1. YRh3 (space group P63/mmc), r2SCAN structure: HSE06 + Boltzmann transport with a constant mean free path (remark: not checked against measurements) transverse orbital magnetoresistance Δρ/ρ at Bλ = 100 T nm (averaged over three axes) 3.6 %, transverse orbital magnetoresistance Δρ/ρ at Bλ = 1000 T nm (averaged over three axes) 66 %, relative resistivity change from orbital motion in a longitudinal magnetic field, averaged over three axes at Bℓ = 100 T nm 1.3 %, relative resistivity change from orbital motion in a longitudinal magnetic field, averaged over three axes at Bℓ = 1000 T nm 16 %
2. CH3/IrSi(011), Si-terminated, axes b < a < c: rev-vdW-DF2 adsorption-induced change in zero-point energy 0.16 eV, q_Bader(ads) -0.63 e, work function change upon adsorption at one adsorbate per 1.57 nm² -0.08 eV, maximum harmonic vibrational wavenumber of the adsorbate 3020 cm-1
3. Si(100)-2×1 surface saturated with H–Si–Si–NH2 dimers, all oriented the same way within a row, O atom (in H2O, which has no bond to the surface; bonded to 2 H; accepting an H bond from N, donating an H bond to N) of reacted H2O2 (split into H2O (with no bond to the surface) and O (on Si)), adsorption density 0.85 nm⁻²: r²SCAN ΔSCF on r²SCAN+rVV10 geometries (remark: other products may be lower) O 1s core-level binding energy (CLBE, from the surface's pre-adsorption vacuum level, aligned to one measured peak) 536.52 eV
4. C replacing O, with added F, close to the interface of the a-SiO2/a-InGaZnO4 heterostructure, model no. 2, 2.0 Å from interface 1 on the amorphous InGaZnO4 side: DFT (r2SCAN) (remark: one site in one model; includes a wider rearrangement of the stack; not checked against measurements) binding energy Eb referenced to an isolated F atom, positive for a bound state, with the defect charge unchanged at +1 4.12 eV
5. Si3N4 (amorphous, 4.3 NH2 + 4.3 NH per nm²), C atom (in C4F5; bonded to 2 C and F; C-C 1.35 to 1.43 Å, C-F 1.36 Å) of reacted hexafluorobutadiene (split into C4F5 (on N) and F (on Si)), adsorption density 0.86 nm⁻²: r²SCAN ΔSCF on r²SCAN+rVV10 geometries (remark: its lab check passed, but had no case like this; one small patch, and a learned potential made the glass; the surface is metastable, as it has a lower form; other products may be lower) C 1s core-level binding energy (CLBE, from the surface's pre-adsorption vacuum level, aligned to one measured peak) 290.53 eV
6. hydrogen interstitial close to the amorphous Al2O3/amorphous In3GaZn2O8 interface, z = 0.2 Å into a-Al2O3 (z = 0 at interface 2), nearest bonded atoms 1 O at q = +1 and 1 Ga at q = -1: TASK (remark: one site in one model; the H stays a proton, with its electrons on the stack's own atoms; its depth differs with its charge; the same calculation in HSE06 missed its lab check) spacing of the (q/q−1) and (q+1/q) charge transition levels, U_eff = ε(q/q−1) − ε(q+1/q), at q = 0 -2.73 eV
7. Re2Al (space group #139), interstitial oxygen (O(i)): PBEsol + defect scattering theory (remark: not checked against measurements) direction-averaged residual resistivity per atomic percent in the dilute limit 16.4 μΩ cm per at.%
8. gaseous RuF(OH), name: fluoro(hydroxo)ruthenium: ωB97X-D3(BJ) ZPE 0.373 eV